Calculated properties

With r2SCAN meta-GGA, we obtain for InGaS₃ (indium gallium sulfide) [R3c, #161] an elastic constant C44 of 17.42 GPa, a Poisson's ratio (Hill average) of 0.363, a longitudinal speed of sound in a polycrystal of 5.129 km/s, a transverse speed of sound in a polycrystal of 2.382 km/s and an elastic Debye temperature of 293.3 K.
With EAM (force field), we obtain for the Co-Pt-Cu compound CoPtCu [P3m1, #156] an elastic constant C44 of 44.76 GPa, a Poisson's ratio (Hill average) of 0.365, a longitudinal speed of sound in a polycrystal of 4.085 km/s, a transverse speed of sound in a polycrystal of 1.881 km/s and an elastic Debye temperature of 272.4 K.
With SevenNet-l3i5+D3(BJ) (machine-learned potential), we obtain for Ga4TeSe3 [P3m1] an elastic constant C44 of 6.02 GPa.
Calculations on CdHgZnS₃ (cadmium mercury zinc sulfide) [P3m1, #156] with Stillinger-Weber (force field) yield an elastic constant C44 of 27.25 GPa.
Calculations on chalcopyrite CdGeAs2 [I-42d] with PET-MAD-S 1.6+D3(BJ) (machine-learned potential) yield an elastic constant C44 of 39.23 GPa, a Poisson's ratio (Hill average) of 0.299, a longitudinal speed of sound in a polycrystal of 4.295 km/s, a transverse speed of sound in a polycrystal of 2.300 km/s and an elastic Debye temperature of 262.0 K. In experiments on it, the C44 is 42.1 GPa (tetragonal, single crystal, 298 K), the Poisson's ratio is 0.32, the longitudinal speed of sound is 3.78 km/s and the Debye temperature is 253 K (single crystal).
With SevenNet-l3i5 (machine-learned potential), we obtain for MnNiTe₂ (manganese nickel telluride) [R3̄m, #166] an elastic constant C44 of 41.27 GPa, a Poisson's ratio (Hill average) of 0.366, a longitudinal speed of sound in a polycrystal of 4.181 km/s, a transverse speed of sound in a polycrystal of 1.921 km/s and an elastic Debye temperature of 238.3 K.
Calculations on LiGaTe2 [R3m] with PET-OMat-S (machine-learned potential) yield an elastic constant C44 of 6.84 GPa.
With GGA-PBE, we obtain for ordered InP₀.₅As₀.₅ [I4̄2d, #122] (remark: doubtful) an elastic constant C44 of 34.32 GPa, a Poisson's ratio (Hill average) of 0.289, a Vickers hardness (empirical estimate) of 3.973 GPa, a longitudinal speed of sound in a polycrystal of 4.221 km/s, a transverse speed of sound in a polycrystal of 2.299 km/s and an elastic Debye temperature of 251.5 K.
Calculations on ordered CdS₀.₆Te₀.₄ [I4̄m2, #119] with Stillinger-Weber (force field) yield an elastic constant C44 of 33.43 GPa.
Calculations on ScInN2 [R-3m] with PET-OMat-S (machine-learned potential) yield an elastic constant C44 of 74.32 GPa.
Calculations on InAlO₃ (indium aluminum oxide) [R3c, #161] with MACE-MPA-0 (machine-learned potential) yield an elastic constant C44 of 84.41 GPa.
With MACE-MPA-0 (machine-learned potential), we obtain for Ta₅NbN₆ (tantalum niobium nitride) [P6̄2m, #189] an elastic constant C44 of 91.83 GPa.